Calculated properties

| formula | system | theory | remark | transition level above valence band of amorphous ZrO2 (+2/0) [eV] |
|---|---|---|---|---|
| V_O near the a-ZrO2/a-Al2O3 interface | interface 2, depth 1.1 Å into a-Al2O3, CN(Al) = 2, CN(Zr) = 1 | r2SCAN meta-GGA | one site in one model; a lower structure may be missing; the same calculation in HSE06 missed its lab check | 3.22 |